Simulation summary

NaLi₃ZrSe₄ (P4̄3m) was studied in HLE16, where its average electronic part of the relative permittivity equals 3.154, its directionally averaged long-wavelength refractive index equals 1.776 and its birefringence (ne − no) equals 0.000.

Within DFT-PBEsol, Mg2SnPbS2Se2 (Cm) (-1% uniaxial strain along [001]) (remark: doubtful) is found to have an average electronic part of the relative permittivity of 11.02 and a directionally averaged long-wavelength refractive index of 3.319.

Within DFT-r2SCAN, ScInZnSe₃ (Cmcm) (+2% biaxial strain in the (010) plane, other dimensions held) is found to have an average electronic part of the relative permittivity of 8.410 and a directionally averaged long-wavelength refractive index of 2.900.

Zn₆SeS₅ (P31m) was studied in DFT-PBEsol, where its average electronic part of the relative permittivity equals 6.229, its directionally averaged long-wavelength refractive index equals 2.496 and its birefringence (ne − no) equals 0.027.

MgSiAs2 (Pna21) was studied in DFT-r2SCAN, where its average electronic part of the relative permittivity equals 8.591 and its directionally averaged long-wavelength refractive index equals 2.931.

Within DFT-PBEsol, Li₂TlI₃ (P4̄m2) (at 4 GPa) is found to have an average electronic part of the relative permittivity of 5.051, a directionally averaged long-wavelength refractive index of 2.247 and a birefringence (ne − no) of -0.109.

LaYTl2TeS3 (Pm) was studied in DFT-PBEsol, where its average electronic part of the relative permittivity equals 8.235 and its directionally averaged long-wavelength refractive index equals 2.870.

RbTaSe₂ (P6̄m2) was studied in DFT-PBEsol (remark: doubtful), where its average electronic part of the relative permittivity equals 12.34 and its directionally averaged long-wavelength refractive index equals 3.513.

CsNaPdH₂ (I4mm) (+1.5% biaxial strain in the (001) plane) was studied in r2SCAN+D3(BJ)-ATM (remark: doubtful), where its average electronic part of the relative permittivity equals 6.515 and its directionally averaged long-wavelength refractive index equals 2.553.

Within DFT-PBEsol, HfGeO4 (I41/amd) is found to have an average electronic part of the relative permittivity of 4.308, a directionally averaged lattice thermal conductivity κL at 300 K of 12.98 W m⁻¹ K⁻¹, an in-plane (⊥ c) lattice thermal conductivity at 300 K of 12.36 W m⁻¹ K⁻¹, a lattice thermal conductivity κL along c at 300 K of 14.21 W m⁻¹ K⁻¹, a Tr(κL)/3 at 300 K with zero isotopic mass variance of 13.07 W m⁻¹ K⁻¹ and a directionally averaged long-wavelength refractive index of 2.076.

InGa5Al2O12 (P1) was studied in DFT-PBEsol, where its average electronic part of the relative permittivity equals 4.168 and its directionally averaged long-wavelength refractive index equals 2.042.

Within DFT (LDA), InGaB₂N₄ (I4̄2m) is found to have an average electronic part of the relative permittivity of 6.236, a directionally averaged long-wavelength refractive index of 2.497 and a birefringence (ne − no) of 0.109.

Within DFT-PBEsol, SrGe2S3 (P-3m1) (remark: doubtful) is found to have an average electronic part of the relative permittivity of 12.84 and a directionally averaged long-wavelength refractive index of 3.583.

Within r2SCAN+D4, Ba2MgAl2O6 (R-3m) is found to have an average electronic part of the relative permittivity of 3.506, a directionally averaged long-wavelength refractive index of 1.872 and a birefringence (ne − no) of 0.020.

Zn₂SnTe₄ (I4̄) was studied in DFT-r2SCAN (remark: doubtful), where its average electronic part of the relative permittivity equals 9.609 and its directionally averaged long-wavelength refractive index equals 3.100.

Within r2SCAN+D3(BJ)-ATM, Cs₃Rb₃Zn₂HgTe₃ (Imm2) is found to have an average electronic part of the relative permittivity of 5.655 and a directionally averaged long-wavelength refractive index of 2.378.

Ba₂InAlO₅ (Imma) was studied in DFT-PBEsol, where its average electronic part of the relative permittivity equals 4.153 and its directionally averaged long-wavelength refractive index equals 2.038.

Within DFT-PBEsol, CdMgZn₃S₂Te₃ (Cm) (remark: doubtful) is found to have an average electronic part of the relative permittivity of 7.351 and a directionally averaged long-wavelength refractive index of 2.711.

RbKAuAs (Ama2) (at 1.5 GPa) was studied in DFT-r2SCAN (remark: doubtful), where its average electronic part of the relative permittivity equals 6.473 and its directionally averaged long-wavelength refractive index equals 2.544.

ordered Sn₀.₅Si₀.₅O₂ (P222₁) was studied in DFT-PBEsol, where its average electronic part of the relative permittivity equals 2.678 and its directionally averaged long-wavelength refractive index equals 1.636.

Within AK13, Cs₂SCl₆ (Fm3̄m) is found to have an average electronic part of the relative permittivity of 2.985, a directionally averaged long-wavelength refractive index of 1.728 and a birefringence (ne − no) of 0.000.

Ba₃Mg₃Sb₂AsH₃ (R3) was studied in N12, where its average electronic part of the relative permittivity equals 9.663, its directionally averaged long-wavelength refractive index equals 3.108 and its birefringence (ne − no) equals -0.244.

Within SG4, ordered Sr₀.₇₅Ca₀.₂₅S (Pm3̄m) is found to have an average electronic part of the relative permittivity of 4.976, a directionally averaged long-wavelength refractive index of 2.231 and a birefringence (ne − no) of 0.000.

Within DFT-PBEsol, Li₂V₂SeS₅ (P1) (remark: doubtful: it relaxed to a cell whose proportions differ from the given one's by over 8%) is found to have an average electronic part of the relative permittivity of 7.826 and a directionally averaged long-wavelength refractive index of 2.797.